DFT results

BiAlO3 [R3m], +1.2% biaxial strain in the (0001) plane | r²SCAN | lattice constant a 5.434 Å | lattice constant c 6.699 Å | density 8.258 g/cm³ | mean distance to the nearest neighbour 1.948 Å | strain normal to the (0001) plane -0.272 %; vs measured: unstrained BiAlO3 (perovskite, R3c): density 8.201 g/cm³ (from unit-cell volume)
RuCo5 [Amm2], -3% biaxial strain in the (100) plane | GGA-PBEsol | lattice constant a 4.064 Å | lattice constant b 2.433 Å | lattice constant c 12.57 Å | density 10.57 g/cm³ | mean distance to the nearest neighbour 2.383 Å | shortest distance from Co to its first shell of neighbours 2.339 Å
NbS3SeW [P3m1] | PBE+D3(BJ) | lattice constant a 3.257 Å | lattice constant c 12.11 Å | density 6.744 g/cm³ | mean distance to the nearest neighbour 2.456 Å | shortest distance from Se to its first shell of neighbours 2.539 Å | longest distance from Se to its first shell of neighbours 2.539 Å
hexagonal Ge2Sb2Te5 [P-3m1] | rev-vdW-DF2 | lattice constant a 4.276 Å | lattice constant c 17.13 Å | density 6.285 g/cm³ | mean distance to the nearest neighbour 3.002 Å | shortest distance from Te to its first shell of neighbours 2.987 Å | longest distance from Te to its first shell of neighbours 3.193 Å; vs measured: a = 4.224 Å (trigonal), density 6.441 g/cm³ (trigonal, X-ray density)